Calculated properties

With r2SCAN on HSE06 geometries, we obtain for Ge_Si-Al_Si in quartz (SiO2) (P3_221) (charge 0, spin 1/2, about C1 symmetry, nucleus: Si with 4 O at 1.59 to 1.62 Å, 3.5 Å from the atom with the most spin) (remark: HSE06, which gave the structure, may spread the hole too far; the isotropic part lacks core polarization) an isotropic ²⁹Si hyperfine coupling a of 4.35 MHz and an axial ²⁹Si hyperfine coupling b (A∥ = a + 2b) of -0.30 MHz. With r2SCAN+rVV10, we obtain for initially bare Ir(111), after adsorbing 1.3 S per nm² (0.76 nm² cell) (remark: from a provisional projection) a mean ICOHP of the intact back bonds to Ir before the modification (surface Ir bonded to 1 S of the added atoms) of -1.53 eV and a mean ICOHP of the intact back bonds to Ir after the modification (surface Ir bonded to 1 S of the added atoms) of -1.37 eV. Calculations on the reaction Si-O + HBr → Si-Br + H-O of one molecule with one Si-O bond in P-doped silica glass (PSG, atomic P/Si = 1/8, Si32P4O74 supercell) (for one 1.63 Å Si–O bond selected for low product energy, attacked Si coordinated by 4 O, leaving O by 2 Si, Si–O–Si angle 137°) with rev-vdW-DF2 on r2SCAN+rVV10 geometries (remark: barely checked against measurements; the glass is a bond-switching model; probably about 0.2 eV too low, to judge by coupled cluster on molecules) yield a transition-state energy (relative to the free gas and the empty glass) of 2.20 eV and an activation barrier (from the molecule's lowest state beside the bond) of 2.61 eV. Calculations on the dissociation of adsorbed Ni(PF3) into adsorbed Ni and adsorbed PF3 on the Si-terminated NiSi2(111) surface with harmonic transition-state theory on RPBE//rev-vdW-DF2 yield a log10 of the forward rate constant in s⁻¹ (200 °C) of 2.6, a log10 of the forward rate constant in s⁻¹ (300 °C) of 4.7, a log10 of the forward rate constant in s⁻¹ (400 °C) of 6.1 and a log10 of the backward rate constant in s⁻¹ (300 °C, per site at unit coverages) of 13.1. Calculations on v_Si-N_Si in diamond cubic Si (overall spin moment 1 μB when the defect charge is 0, 0 μB when it is -1) with r²SCAN (remark: the spin is unsure; such values missed their lab check) yield an emission width at 0 K (hole capture at charge -1) of 0.08 eV. Calculations on the ligand transfer F* + SiCl4 → Cl* + SiFCl3, which hands Cl to the added Al atom (originally bonded to 5 F) on α-AlF3(01-12) with one added AlF3 unit (1.92 nm² cell) with transition-state theory on rev-vdW-DF2//r2SCAN+rVV10 (remark: r2SCAN+rVV10 missed its lab check on barriers; a higher saddle may lie on the way; the barrier may be largely the molecule's release from another site; the products lie above the transition state) yield a log10 of the rate of crossing the barrier in s⁻¹ (from the gas at 1 Torr, per free site, 150 °C) of -7.3, a log10 of the rate of crossing the barrier in s⁻¹ (from the gas at 1 Torr, per free site, 250 °C) of -5.6, a log10 of the rate of crossing the barrier in s⁻¹ (from the gas at 1 Torr, per free site, 350 °C) of -4.4, a log10 of the rate constant of crossing the barrier in s⁻¹ (from the adsorbed state, 150 °C) of -1.3, a log10 of the rate constant of crossing the barrier in s⁻¹ (from the adsorbed state, 250 °C) of 1.4 and a log10 of the rate constant of crossing the barrier in s⁻¹ (from the adsorbed state, 350 °C) of 3.3. With ωB97M-V/C-PCM//B3LYP-D4, we obtain for the rupture of the Si–N linkage of Si(NH2)2F-NHSiH3, a molecular model of silicon nitride, by F⁻ together with NH4⁺ in aqueous medium (microsolvated by 3 additional H2O, c(preassociated etchant) = 1 mol/L, associative path) (remark: this method missed its lab check) a Gibbs energy of the product complex relative to the separated reactants (25 °C) of -63.7 kJ/mol. Calculations on gaseous RhHClI(CO) with ωB97X-D3(BJ) yield a dipole moment of 1.26 D. Calculations on MoCl5 adsorbed on a full inhibitor layer of octylphosphonic acid (bound by OctPO3H2 + NH2* → PC8H18O3* + NH3; 4.3 per nm²), less one molecule per cell, on amorphous Si3N4 with 4.3×10¹⁴ cm⁻² NH2 and 4.3×10¹⁴ cm⁻² NH (1.16 nm² supercell) with rev-vdW-DF2//r2SCAN+rVV10 (remark: not checked against measurements; one patch of a glass that a learned potential made; the reference layer relaxed to a lower form; the slab has a lower form) yield a molecular adsorption energy (negative if bound) of -0.46 eV. Calculations on the isolated neutral Mg–Ti diatomic system (lowest state found, referenced to the free atoms) with scalar-relativistic Hartree-Fock (remark: not checked against measurements) yield an interaction energy (1 Å apart) of 71.40 eV, an interaction energy (1.1 Å apart) of 47.52 eV, an interaction energy (1.2 Å apart) of 32.07 eV, an interaction energy (1.3 Å apart) of 22.26 eV, an interaction energy (1.4 Å apart) of 15.93 eV and an interaction energy (1.5 Å apart) of 11.79 eV. With optB88-vdW//rev-vdW-DF2, we obtain for the reaction Al(CH3)3* + MoOF4* → Al(CH3)3F* + MoOF3* on Mo(110) (remark: this method puts whole depositions too far uphill) a reaction energy (each species adsorbed separately) of -0.50 eV. Calculations on SF6 adsorbed on a freestanding MoS2 monolayer with one S vacancy per 16 top-layer S sites (non-dissociative adsorption, θ = 0.72 nm⁻²) with r2SCAN+rVV10 yield a shortest nonbonded distance from adsorbate F to surface Mo of 3.73 Å and a largest change in S-F bond length on adsorption of 0.006 Å. Calculations on the point defect Na_i in cubic Ca1 F2 (Fm-3m) with HSE06 (remark: a lower state may be missing; the carriers may be the host's own; this method missed its lab check on levels) yield an emission width at 300 K (hole capture at charge 0) of 0.76 eV. With CCSD(T)//ωB97X-D3(BJ), we obtain for the BHCl + F channel of gas-phase BHFCl dissociation (remark: not checked against measurements) a bond dissociation energy at 0 K of 7.21 eV. Calculations on hydrolytic Si–O cleavage facilitated by aqueous H2PO4⁻ in a Si(OSiH3)2(OH)-OSiH3 cluster representing SiO2 (associative pathway, 3 additional explicit waters, etchant concentration 1 mol/L) with ωB97M-V/SMD//B3LYP-D4 (remark: this method missed its lab check) yield a Gibbs energy barrier at 25 °C (largest rise from the reactants or any minimum reached first) of 58.8 kJ/mol, a log10 of the Eyring rate per bond in s⁻¹ (25 °C, 1 mol/L of etchant) of 2.5 and a log10 of the second-order Eyring rate constant per bond in L mol⁻¹ s⁻¹ (25 °C, dilute limit) of 2.5. Calculations on single Nb adatom on a defect-free, free-standing h-BN monolayer with rev-vdW-DF2 on r2SCAN+rVV10 geometries (remark: the same calculation in r2SCAN+rVV10 missed its lab check) yield a binding energy (at its deepest site, against the free atom, positive if bound) of 1.03 eV and an energy relative to the free atom (at the transition state for passing through) of 3.19 eV. With optB88-vdW//rev-vdW-DF2, we obtain for AlCpI2 adsorbed on Al/Sc-terminated Al3Sc(111) (remark: the same calculation in rev-vdW-DF2 missed its lab check) an adsorption energy (negative if bound) of -2.54 eV and a formation energy (against Al(s), CH4(g), HI(g) and H2(g)) of 1.14 eV. With r2SCAN-D4//ωB97X-D3(BJ), we obtain for the gas-phase dissociative ionization e⁻ + guan → (CH3)2CHNC(N(CH3)2)NC(CH3)2 + H⁺ + 2 e⁻ (parent molecule: the neutral radical of the N,N'-diisopropyl-2-dimethylamidoguanidinato ligand) (remark: not checked against measurements) a thermochemical threshold energy at 0 K of 14.84 eV. Calculations on Ca on In's site in zinc-blende InP (F-43m) (charge -1, no free-carrier scattering, 1e20 defects/cm³) with r2SCAN + T-matrix and Boltzmann transport (remark: this method missed its lab check on dopants that give free carriers; the defect's scattering is probably a little low) yield a mean phonon-defect scattering rate (0.5 THz) of 0.16 ns⁻¹, a mean phonon-defect scattering rate (1 THz) of 4.0 ns⁻¹, a mean phonon-defect scattering rate (1.5 THz) of 52 ns⁻¹, a mean phonon-defect scattering rate (2 THz) of 49 ns⁻¹ and a mean phonon-defect scattering rate (3 THz) of 27 ns⁻¹. With ωB97M-V//ωB97X-D3(BJ), we obtain for the gas-phase dissociative electron attachment e⁻ + SiCl3(OPh) → SiCl3 + OPh⁻ (remark: not checked against measurements) a thermochemical threshold energy at 0 K of 2.04 eV. With B3LYP-D4/C-PCM with no outer waters, we obtain for aqueous [WO2(HPO4)(OH)2(H2O)]²⁻ (distorted octahedral, singlet, ligand bound by 1 phosphoryl O, protonated at phosphoryl O; ligand, in any protonation state: phosphate) a O-H bond length of the most positive H of 0.969 Å, a zero-point energy of 223.7 kJ/mol and a coordination number of W of 6. With rev-vdW-DF2, we obtain for the H-MoSTe/MoSe2 heterobilayer with AbA CaC stacking (top layer S-Mo-Te from the bottom up) (anion positions in capital letters, lowest plane first, strained to remove the lattice mismatch) (remark: not checked against measurements; sensitive to the choice of valence shells) an energy relative to AbA BcB stacking of 9.45 meV per unit cell and an interlayer spacing between the facing atomic planes of 3.050 Å. Calculations on wurtzite AlN with Hf on 12.5% of the cation sites and compensating vacancies on 4.17% of the cation sites (stress-free, one quasi-random Al40Hf6N48 cell) with PBEsol (remark: the same calculation in r2SCAN+rVV10 missed its lab check) yield an electromechanical coupling kt² of 18.6 %. Calculations on *CH3N(CH2)CH2C(CH2)O + *O → *CH2N(CH2)CH2C(CH2)O + *OH on Cu(111) with rev-vdW-DF2 (remark: not checked against measurements) yield a reaction energy (each species adsorbed separately) of 0.10 eV. With r2SCAN+rVV10, we obtain for wz-GaN with a cation-site Fe concentration of 8.33% (relaxed lattice parameters and positions (zero stress), one Ga44Fe4N48 SQS, no configurational averaging) an effective coordination number of Ga of 4.0, a mean bond length of Ga of 1.944 Å, an effective coordination number of Fe of 4.0, a mean bond length of Fe of 1.964 Å, an effective coordination number of N of 4.0 and a mean bond length of N of 1.946 Å. Calculations on pristine Si-terminated (101) surface of C11b WSi2 (terminated with the top layer 0.99 Å above the next ((W)) layer, (1×1) surface cell) with PBEsol + Boltzmann transport (remark: the same calculation in r2SCAN missed its lab check on pure metals) yield a diffuseness 1 - p of electron scattering (share of drift momentum lost, 0 if specular) of 0.496, an added resistivity times thickness per surface of a thick film (averaged over current directions) of 47.16 μΩ cm nm, an added resistivity times thickness per surface of a thick film (current along [010]) of 5.79 μΩ cm nm, an added resistivity times thickness per surface of a thick film (current along [10-1]) of 87.91 μΩ cm nm, a diffuseness 1 - p of electron scattering (share of drift momentum lost, 0 if specular) (before relaxation) of 0.489 and an added resistivity times thickness per surface of a thick film (if it were fully diffuse) of 95.17 μΩ cm nm. Calculations on the reaction H2O2 + Sn(OH)2(CH3)(OSn(OH)3) → Sn(OH)3(OOH) + Sn(OH)3(CH3) in aqueous solution (solutes in molecular (undissociated) form, 1 M in pure water, implicit solvation only) with DLPNO-CCSD(T)/CBS//B3LYP-D4 plus ωB97M-V/SMD solvation (remark: checked against only a few measurements) yield a Gibbs energy of reaction at 25 °C of 18.4 kJ/mol. Calculations on the gas-phase dissociation BH(NMe2)2 → B(NMe2)2 + H with PBE0-D3(BJ)//ωB97X-D3(BJ) (remark: not checked against measurements) yield a bond dissociation energy at 0 K of 4.31 eV. With HSE06 on r2SCAN+rVV10 geometries, we obtain for antipolar Pbca-ZrO2 with 3.12% of the host cations replaced by nickel and 1.56% of the oxygen sites left vacant to compensate (relaxed lattice parameters and positions (zero stress), one Zr31NiO63 SQS, no configurational averaging) (remark: not checked against measurements) an energy relative to the polar Pca21 phase of 1.0 meV per formula unit. Calculations on Cl on O's site in amorphous In-Zn oxide (In:Zn = 5:1) (at an O site originally bonded to In at 2.04 Å, In at 2.11 Å, In at 2.15 Å) with DD-PBE0 (remark: a learned potential made the glass; not checked against measurements; one site in one model; includes a lasting rearrangement of the glass) yield a transition level below conduction band (+1/-1) of -1.27 eV. Calculations on the gas-phase silylation CoCp2 + SiH4 → Co(SiH3)Cp + CpH with r2SCAN-D4//ωB97X-D3(BJ) (remark: not checked against measurements) yield a reaction enthalpy at 298 K of 180.6 kJ/mol. With PBEsol, we obtain for a random distribution of interstitial nitrogen in orthorhombic Ni1 Si1 (Pnma) (defect-to-lattice-site ratio 6.2:100) (remark: a cell changed shape, which a film might not allow) a density of 5.97 g/cm³ and a volume change from the perfect crystal with as many sites (uncertain by 0.5 points or more) of 4.0 %.